DFT results

Task: estimate the r2SCAN+rVV10 result for tetragonal LiCoAs (P4/nmm).
Answer: modulus of elasticity in shear 44 GPa and Young modulus 110 GPa